kesterite copper zinc silicon sulfide (I-4) by r2SCAN => formation energy per atom -0.68 eV per atom
magnesium indium nitride (Mg3InN3) (P-31m) by r2SCAN => formation energy per atom -0.43 eV per atom